First-principles data

| Crystal | Space group | System | Method | Remark | Result | expt. |
|---|---|---|---|---|---|---|
| anti-CdCl2-type Y2C | - | biaxial ε∥ = -1.6%, (0001) plane | PET-OMAD-S (machine-learned potential) | - | energy relative to the unstrained cell 5.484 meV/atom; mean in-plane stress, positive in tension -2.416 GPa | - |
| tantalum nitride (TaN) | Pm-3m | - | hybrid DFT (HSE06) | - | calculated band gap 0.00 eV | TaN (ε, hexagonal B35): band gap 0 eV (a metal, no gap) |
| scandium indium nitride (ScInN2) | P-4m2 | - | SevenNet-l3i5 (machine-learned potential) | - | bulk modulus 127 GPa | - |
| titanium carbide (Ti2C) | P-3m1 | - | revTPSS | - | volume 13.0 Å³/atom | - |
| MgAl4As4Se | R3m | with the lattice vectors of CdAl4As4Se | DFT (r2SCAN) | without LO-TO splitting | highest zone-center phonon frequency 381 cm-1 | - |
| ZrMoSi4C6 | Pmm2 | - | MS1 | - | formation energy 0.04 eV/atom | - |
| beryllium zinc telluride (BeZn2Te3) | Imm2 | - | PET-OMAD-S+D3(BJ) (machine-learned potential) | - | formation energy -0.30 eV/atom | - |
| cobalt silicide (Co3Si) | Pm-3m | biaxial ε∥ = -0.75%, (111) plane | LDA (VWN) | - | net magnetic moment 0.33 μB/atom | - |